DFT-r2SCAN predicts that MgRh6Zn (C2/m) has an intraband plasma frequency of 4.01 eV, a vF,rms of 3.58 ×10⁵ m/s, a figure of merit ρ0λ of 12.1 ×10⁻¹⁶ Ω m², a lowest Drude plasma frequency of 3.18 eV, a largest intraband plasma frequency of 4.38 eV and a ρλ product along the best axis of 11.3 ×10⁻¹⁶ Ω m². r2SCAN+rVV10 predicts that C5H2Br2S3 (P2_1/c) has an effective mass of holes at an angle of 16° to [101] of 4.5 mₑ, a hole effective mass along the b axis of 9.2 mₑ and an effective mass of holes at an angle of 9° to [10−1] of 9.7 mₑ. DFT-r2SCAN gives Ca2RhAs2 (C2/m) an elastic constant C11 of 90.7 GPa, an elastic constant C12 of 60.4 GPa, an elastic constant C13 of 27.1 GPa, an elastic constant C22 of 145 GPa, an elastic constant C23 of 33.3 GPa and an elastic constant C33 of 104 GPa. DFT-r2SCAN gives SrPd9As2 (I41/amd) a Sr 4d PDOS at EF (states/eV/Sr atom) of 0.18, a Pd 4d PDOS at EF (states/eV/Pd atom) of 0.34, an As 4s PDOS at EF (states/eV/As atom) of 0.059 and an As 4p PDOS at EF (states/eV/As atom) of 0.51. r2SCAN+rVV10 gives C6H16Br2GeP2 (C2/c) an occupied H 1s band centre relative to the VBM of -5.44 eV, a number of 4p electrons per bromine atom in filled states of 5.6 and an occupied Br 4p band centre relative to the VBM of -1.26 eV. DFT-r2SCAN predicts that SrAu3Sn3 (Pmmn) has an optical absorption per unit volume of a small spherical particle in water between 400 and 700 nm of 13 μm²/μm³ and an optical absorption per unit volume of a small spherical particle in water between 700 and 1350 nm of 3.7 μm²/μm³. r2SCAN+U gives NiIn2SnO6 (R3) a magnetic moment of 0.00 μB per atom. DFT-r2SCAN predicts that SrZn2GaSn (I4mm) has an intraband plasma frequency of 4.84 eV, a vF,rms of 9.04 ×10⁵ m/s, a figure of merit ρ0λ of 20.1 ×10⁻¹⁶ Ω m², a lowest Drude plasma frequency of 3.66 eV, a largest intraband plasma frequency of 5.33 eV and a ρλ product along the best axis of 17.2 ×10⁻¹⁶ Ω m². DFT-r2SCAN predicts that Ta6MnGa2 intermetallic (P-62m) has a density of states at the Fermi energy of 0.51 per eV per atom. DFT-r2SCAN gives the rhenium cobalt boride Re2Co21B6 (Fm-3m) a number of 5d electrons per rhenium atom in filled states of 5.9, a DOS-weighted average of E − EF over occupied Re 5d states of -3.79 eV, a number of 3d electrons per cobalt atom in filled states of 7.8, a DOS-weighted average of E − EF over occupied Co 3d states of -2.66 eV, a number of 2p electrons per boron atom in filled states of 2.8 and a DOS-weighted average of E − EF over occupied B 2p states of -4.83 eV. DFT-r2SCAN predicts that RbTlAs2O6 (C2/c) has a number of 4s electrons per arsenic atom in filled states of 0.6, an occupied As 4s band centre relative to the VBM of -8.84 eV, a number of 4p electrons per arsenic atom in filled states of 1.3, an occupied As 4p band centre relative to the VBM of -5.03 eV, a number of 2p electrons per oxygen atom in filled states of 4.9 and an occupied O 2p band centre relative to the VBM of -2.72 eV. DFT-HSE06 gives CsTiP2S8 (Cc) a calculated minimum direct band gap of 2.43 eV and a calculated band gap with SOC of 2.43 eV.